Calculated properties

Ca2InRuO6 (space group C2/m) by DFT-r2SCAN → energy separation to the next valence band of the same spin 0.27 eV
LaY2PuO8 (space group Cmmm) by DFT-r2SCAN → energy separation to the next valence band of the same spin 0.66 eV
Tl2PdF5 (space group P4/mmm) by DFT-r2SCAN → energy separation to the next valence band of the same spin 0.94 eV
KCu2H3P2O8F2 (space group C2/m) by DFT-r2SCAN → energy separation to the next valence band of the same spin 0.47 eV
Li6OsN4 (space group P42/nmc) by DFT-r2SCAN → energy separation to the next valence band of the same spin 0.00 eV
Tl4CePm3S8 (space group R-3m) by r2SCAN+rVV10 → energy separation to the next valence band of the same spin 0.93 eV, depth of the opposite-spin valence-band top below the VBM 0.90 eV
AcCoSbO6 (space group C2) by r2SCAN+U → energy separation to the next valence band of the same spin 0.09 eV
Li4GaOsO6 (space group C2) by DFT-r2SCAN → energy separation to the next valence band of the same spin 0.13 eV
FeCr(PO4)2 (space group R3) by r2SCAN+U → energy separation to the next valence band of the same spin 0.00 eV, depth of the opposite-spin valence-band top below the VBM 0.61 eV
K2CoO2 (space group P21/c) by r2SCAN+U → energy separation to the next valence band of the same spin 0.00 eV
NiV2O4(SeO3)2 (space group P-1) by r2SCAN+U → energy separation to the next valence band of the same spin 0.16 eV
ZnCoPu2O8 (space group Cmmm) by r2SCAN+U → energy separation to the next valence band of the same spin 0.13 eV
Ca2MnAl2Si3O12(OH) (space group P21/m) by r2SCAN+U → energy separation to the next valence band of the same spin 0.00 eV
NaCu(SO4)F (space group C2/c) by DFT-r2SCAN → energy separation to the next valence band of the same spin 0.39 eV
BiMnNbO5 (space group P-1) by r2SCAN+U → energy separation to the next valence band of the same spin 0.18 eV
delafossite YbAgO2 by DFT-r2SCAN → energy separation to the next valence band of the same spin 0.00 eV